compound  space group  case  method  result
Sc2Al  P63/mmc  -  r2SCAN  shear modulus 52 GPa; elastic modulus 125 GPa
TaHf7C8(100) surface  Fm-3m, cubic  -  r2SCAN  surface formation energy 1.82 J/m2
WNb3Se8  P63/mmc, hexagonal  -  r²SCAN+rVV10  sliding energy barrier 2.15 meV Å⁻²; barrier height for layer gliding (at the higher-barrier gap where there are two) 2.15 meV Å⁻²
Pt2Tl2O7  Fd-3m, cubic  -  HSE06  electron Fermi-surface complexity factor calculated with the HSE06 hybrid functional 0.9; smallest principal electron effective mass (HSE06) 0.47 m0; largest principal electron effective mass (HSE06) 0.47 m0; minimum vertical separation between the two lowest conduction bands near the CBM (HSE06) 1.44 eV; assured electron Fermi-surface complexity factor Nv*K* at the HSE06 level 0.9; assured DOS mass md* for electrons from HSE06 0.45 m0
Ni2NpSi2  I4/mmm, tetragonal  -  r2SCAN  enthalpy of formation -0.72 eV per atom
Ga8Cu7KO16  C2/m, monoclinic  -  r2SCAN  shear modulus 55 GPa; elastic modulus 148 GPa
SiC6As2H18Cl4  P21/c  -  r²SCAN+rVV10  bulk modulus 12 GPa
MgBaO2  R-3m, rhombohedral  -  DD-RSH-CAM with spin-orbit coupling  calculated electronic band gap 4.69 eV
CdKGeAs2  P-1, triclinic  -  an optimally tuned hybrid (PBE-based)  tuned amount of Fock exchange in the short range 22.8 %; quadratic spread of the Wannier function used to tune the functional 4.18 Å²
VAsO4  Pbcn, orthorhombic  -  G0W0 with spin-orbit coupling  calculated electronic band gap 4.59 eV
Ge8Se7S  P-1  -  G0W0@r²SCAN, before the exciton  one-shot GW bandgap before subtracting the exciton binding energy 1.60 eV
GaCo3  P63/mmc, hexagonal  Fe at infinite dilution  r2SCAN  dilute heat of solution of Fe -0.29 eV; Fe dissolution enthalpy under solute-saturated conditions 0.34 eV; change in supercell volume due to one Fe atom 0.9 Å3